First-principles data

formula & space group & functional & heat of formation [eV per atom] \\
\hline
Bi$_4$SeS$_2$ & R$\bar{3}$m & r2SCAN+rVV10 & -0.28 \\
HgMg$_2$Te$_3$ & Fdd2 & r²SCAN & -0.76 \\
IrInNa$_2$S$_4$ & P2/c & r²SCAN & -0.98 \\
YGe$_5$ & Cmmm & r²SCAN & -0.15 \\
FeCaSbO$_5$ & C2/c & r2SCAN+U & -2.18 \\
NiBe3 & Immm & r²SCAN & -0.29 \\
KIn2Sb2 & R-3m & r2SCAN+rVV10 & -0.33 \\
Ni$_2$RbP$_2$ & Cmcm & r²SCAN & -0.60 \\